DFT results

Formula & Symmetry & System & Theory & Remark & Result \\
\hline
O$_2$ on an otherwise clean Re(0001) surface & - & coverage 0.95 per nm², intact & r²SCAN+rVV10 & this method missed its lab check; at best metastable, as a reacted form is lower in r2SCAN+rVV10 & E$_{ad}$ (negative values indicate attraction to the surface) -1.07 eV \\
indium zinc oxide (amorphous, 2 In per 1 Zn) & - & In atom (bonded to 6 O; 3.95 Å from the defect) at an O vacancy holding one H (charge -1; as H on metal; the missing O was bonded to 3 In; nearest metals In at 1.8 Å, In at 2.1 Å, In at 2.7 Å, In at 3.5 Å and In at 3.6 Å) & r²SCAN & not checked against measurements; a learned potential made the glass; it may ionize in a larger cell; metals trap two of the electrons, and in HSE06 such forms are almost never as stable as charge +1; without the cell's charged background, about 0.2 eV higher per unit of positive charge; with the core hole its sign may differ & initial-state In 1s core-level binding energy shift relative to the In average in the defect-free film -0.30 eV; ΔE$_B$(In 1s, initial state) with respect to the same site in the defect-free cell -0.02 eV \\
IrO2 & P42/mnm & Fe on Ir's site & RPBE on r²SCAN geometries & not checked against measurements & heat of solution of iron (references: bulk Fe and bulk Ir) -1.33 eV \\
bare iridium (111) substrate & - & band of the symmetric Pt-C stretch of CH3 bonded to Pt (one mode per cell) at the reacting site after the step Pt(MeCp)Me3 → C9H15Pt* + H* (Pt(MeCp)Me3 dissociates at a C-H bond of the ring's methyl), 1.0 nm² cell & GGA-PBEsol & the product may have lower forms & d$_{avg}$ of the bonds involved in the stretching mode 2.040 Å \\
reaction Ru(C2H5)Cp(CO)2* → Ru(C2H4)Cp(CO)2* + H* on Ru(10-15) & - & - & harmonic transition-state theory on rev-vdW-DF2 & this method missed its lab check on barriers; an adsorbate's ring lies on the surface, and has nearly left its metal & log10 of the reverse rate constant in s⁻¹ at 300 °C, per site at unit coverages -12.1 \\
Ag & Fm$\bar{3}$m, cubic & one chlorine atom captured by a single vacancy & RPBE on rescaled r²SCAN geometries & not checked against measurements & log10 of the vacancy concentration per host atom required to trap 50% of the Cl at 100 °C -32.7; log10 of the vacancy concentration per host atom required to trap 50% of the Cl at 400 °C -18.5; log10 of the vacancy concentration per host atom required to trap 50% of the Cl at 800 °C -12.0 \\
clean In$_{0.5}$Ga$_{0.5}$As(110) & - & O atom (bonded to As and Ga of the surface) of adsorbed atomic O, coverage 0.69 per nm² & PBEsol ΔSCF on r²SCAN+rVV10 geometries & its lab check passed, but had no case like this; the alloy is an ordered stand-in; a bond of the surface opens & binding energy E$_b$ of the oxygen 1s level with respect to the vacuum level of the surface without adsorbates (calibrated to one measured line) 534.87 eV \\
In2O3 (Ia-3) with Pb on 1.56% of the In sites (4.8×10²⁰ cm⁻³) & - & periodic array of neutral dopants, site beside 6 O, at the undoped r2SCAN lattice, site symmetry 2, no spin-orbit coupling & LAK on r²SCAN geometries & not checked against measurements; another form is close in energy, and other methods may prefer it; one dopant per cell can't show mixed charge states & ratio of free-electron concentration to dopant concentration 1 \\